1. (010)-oriented As3 Ga2 In2 Sb1 surface (Cm), slab thickness = 8.4 Å: r2SCAN meta-GGA electron affinity 3.86 eV
2. Pb5CdS6 (C2/m), (010) surface, 12.3 Å film: SCAN electron affinity 3.18 eV
3. Rb2RuCl5Br (I4mm), (100) surface, 3.5 Å film: HSEsol electron affinity 5.17 eV
4. H4 I1 P1 (P4/nmm), nanosheet, 2-layer: TASK electron affinity 2.42 eV
5. Mo1 S3 Se1 W1 (Pmc2_1), nanosheet, 1 ML: r2SCAN+D3(BJ) (remark: doubtful) electron affinity 4.27 eV
6. Hf1 S6 Sn1 Ti1, neutral S vacancy (site 1 of 2) in a sheet, 36-atom host supercell: HSE06 hybrid DFT electron affinity 5.34 eV
7. In2B2As3Sb (Cm), (010) surface, 3.7 Å film: r2SCAN meta-GGA electron affinity 3.94 eV
8. SrSn2Te3 (C2/m), (010) surface, 20.5 Å film: DFT-LDA electron affinity 4.92 eV
9. (11-20)-oriented F6 Pb1 Zn1 surface (R-3), slab thickness = 13.1 Å: vdW-DF2 electron affinity 7.65 eV
10. Zr2SeTe3 (P-3m1), sheet, 2 layers: HISS (remark: doubtful) electron affinity 5.07 eV
11. Rb2MoO2S2 (C2/c), (001) surface, 4.2 Å film: MGGAC electron affinity 2.72 eV
12. (010)-oriented Bi1 Ru1 Sb1 surface (P2_1/c), slab thickness = 13.6 Å: HSE06 hybrid DFT electron affinity 4.37 eV
13. (100)-oriented Ba1 I4 surface (P-1), slab thickness = 11.5 Å: HSE06 hybrid DFT electron affinity 4.36 eV
14. (11-20)-oriented As2 Li3 Y1 surface (P-3m1), slab thickness = 12.6 Å: HSE06 hybrid DFT electron affinity 2.96 eV
15. (010)-oriented Cd1 Hg2 S3 surface (Imm2), slab thickness = 12.4 Å: HISS electron affinity 4.74 eV
16. At1 La1 O1, S incorporated on the O sublattice in a sheet, on 1 of 8 sublattice sites: GGA-PBEsol electron affinity 3.04 eV
17. Mo1 S1 Se3 W1 (P2_1/m), nanosheet, 1 ML: r2SCAN+D3(BJ) (remark: doubtful) electron affinity 4.03 eV
18. (11-20)-oriented Al1 As2 B1 surface (R3m), slab thickness = 9.2 Å: HSE06 hybrid DFT electron affinity 4.33 eV
19. CdBr2, sheet: SG4 electron affinity 3.67 eV
20. In3AlSb4 (P3m1), (11-20) surface, 11.3 Å film: r2SCAN meta-GGA electron affinity 3.78 eV
21. Al1 P1 S1 Si1, nanosheet: vdW-DF-cx (remark: doubtful) electron affinity 4.38 eV
22. (001)-oriented scheelite ScVO4 surface, slab thickness = 10.6 Å: HSE06 hybrid DFT electron affinity 4.80 eV
23. CuC4NH3I (P-1), sheet, 2 layers: mBEEF electron affinity 3.70 eV
24. (100)-oriented Ge1 Sb1 V1 surface (P4/nmm), slab thickness = 3.6 Å: HSEsol (remark: doubtful) electron affinity 4.12 eV